Calculated properties

According to HSE06 on r²SCAN+rVV10 geometries, a free-standing ZrO2 slab (parent phase: antipolar orthorhombic Pbca, orientation: (100), cation layers: 6) (indexed to lattice parameters 10.1, 5.3 and 5.1 Å, clean slab with relaxed in-plane lattice vectors, areas of the bulk-truncated slab) (remark: this method missed its lab check; the k-mesh can miss a band edge) has an ionization energy (IE) from the bulk VBM to the mean vacuum level of the two faces of 8.64 eV.

At the PBEsol on r²SCAN+rVV10 geometries level, Al_Hf–V_O pair at the 180° (010) DW in polar o-phase HfO2 (Pca2_1) (no sign change of the tetragonal X2⁻ mode, polar layers in register, net charge +1, defect at fractional positions (0, 0, 0) and (0.25, -0.25, -0.25) of the nonpolar parent, O site with CN = 3, wall area 53 Å² per defect, wall migration by the shift-inside path (O stays in its cation tetrahedron)) (remark: not checked against measurements) shows a total barrier to moving the same area of domain wall with no defect present of 0.234 eV.

At the PBEsol on HSE06 geometries level, the (P_Si–V_N) defect complex in β-Si3N4 (charge -3, spin 1/2, on the N site with 3 Si at a mean 1.74 Å, about Cs symmetry, nucleus: P with 2 Si at 2.16 Å, part of the defect and with the most spin) (remark: its atoms moved far from the named sites) shows a spin density integrated over the atom's Voronoi cell of 0.486 electrons.

At the r2SCAN level, near-interface V_O in a HfO2/SiO2/Si(001) heterostructure (2.2 Å into the amorphous SiO2 from interface 1, the upper (001) face of Si against SiO2, at a site bonded to 2 Si, Fermi level at the VBM of Si, against O2 molecules) (remark: one site in one model; not converged with the cell's size; not checked against measurements) shows a formation energy, charge state +2 of 7.91 eV and a formation energy, charge state +1 of 6.70 eV.

At the HSE06 level, the (As_Si–C_i) defect complex in Si (charge 0, spin 1/2, about Cs symmetry, nucleus: Si with 4 Si at 2.35 to 2.36 Å, 5.38 Å from the atom with the most spin, mean of 2 alike) (remark: sensitive to the k-mesh; the isotropic part lacks core polarization) shows an isotropic hyperfine interaction with the ²⁹Si nucleus of -9.14 MHz and an anisotropic HF interaction constant b for ²⁹Si (defined by A∥ = a + 2b) of -1.23 MHz.

At the HSE06 on r²SCAN geometries level, an O atom (bonded to 3 In; 2.37 Å from the defect) at interstitial H (charge -1; as a hydroxyl; nearest metals Ga at 2.3 Å, In at 2.5 Å, In at 2.5 Å, In at 2.8 Å and Ga at 2.9 Å) in amorphous In-Ga-Zn oxide (In:Ga:Zn = 3:1:1) (remark: such values missed their lab check; a learned potential made the glass; it may ionize in a larger cell; metals trap two of the electrons, and in HSE06 such forms are almost never as stable as charge +1; includes a lasting rearrangement of the glass) shows a nuclear quadrupole coupling constant C_Q of ¹⁷O of 5.94 MHz.

According to PBEsol + dilute-defect thermodynamics, Y_i in intermetallic Al3Y [P63/mmc] (remark: not checked against measurements; a host atom left its site as it relaxed) has a low-temperature effective formation energy at exact stoichiometry of 4.68 eV.

According to r2SCAN, W [Im-3m] (equitriaxial tensile stress state) has a min. phonon freq. (8% avg. linear strain, small-supercell q-points, excl. Γ acoustic modes, imaginary if < 0) of 1.59 THz and a min. phonon freq. (10% avg. linear strain, small-supercell q-points, excl. Γ acoustic modes, imaginary if < 0) of 0.39 THz.